First-principles data

Zr2NiGa3 [R-3m]
functional: GGA-PBEsol
energy of formation: -0.61 eV/atom

monoclinic ScSbSe3 [P21/m, no. 11], ε_biax = +0.8% in the (001) plane
functional: r²SCAN+D3(BJ)
hole mass (harmonic mean over directions): 0.568 m_e
energy relative to the unstrained cell: 0.983 meV/atom
mean in-plane stress, positive in tension: 0.745 GPa

tetragonal Rh5TlAl4 [P4/mmm, no. 123]
functional: r²SCAN
density: 9.705 g/cm³
mean distance to the nearest neighbour: 2.590 Å
lattice constant a: 2.976 Å
lattice constant c: 15.97 Å
mean distance from the Tl site to its 14 nearest neighbours: 3.028 Å

tetragonal indium nitride (InN) [P42/mnm, no. 136], -1.5% equibiaxial strain in (001), other strain components zero
functional: PET-OMat-S (machine-learned potential)
energy relative to the unstrained cell: 5.770 meV/atom
mean in-plane stress, positive in tension: -3.753 GPa

tetragonal Y2CoCu [P4/mmm, no. 123]
functional: rSCAN
remark: not the ground state
calculated band gap: 0.00 eV

tetragonal Cr2Co3 [I4/mmm, no. 139], external pressure of 10 GPa
functional: PET-OMat-S (machine-learned potential)
volume: 10.3 Å³/atom

orthorhombic ordered GaP0.25As0.75 [Amm2, no. 38]
functional: GFN1-xTB (tight binding)
shear modulus (Hill average): 30.65 GPa
Young's modulus (Hill average): 78.56 GPa
Poisson's ratio (Hill average): 0.282
Vickers hardness (empirical estimate): 4.627 GPa
longitudinal speed of sound in a polycrystal: 4.633 km/s
transverse speed of sound in a polycrystal: 2.553 km/s

PuPt2 [Fd-3m]
functional: r²SCAN
net moment: 1.76 μB/atom

triclinic C18H12N4 [P-1, no. 2], ε_biax = -1.5% in the (001) plane
functional: non-SCC DFTB+LJ (tight binding)
remark: doubtful
mean electron mass: 6.90 m_e

monoclinic Lu2Nb2SiO9 [C2/m, no. 12]
functional: GGA-PBEsol
energy of formation: -2.99 eV/atom

NaCl-type cobalt mononitride
functional: HSE
density of states within about 0.2 eV of the Fermi level: 0.060 states/eV per atom
largest spin moment on one atom: 0.018 μB

ZrSi2-type hafnium digermanide, under uniaxial strain of -1% in the [001] direction
functional: r²SCAN
density of states within about 0.2 eV of the Fermi level: 0.281 states/eV per atom
energy relative to the unstrained cell: 1.003 meV/atom
uniaxial stress, positive in tension: -1.916 GPa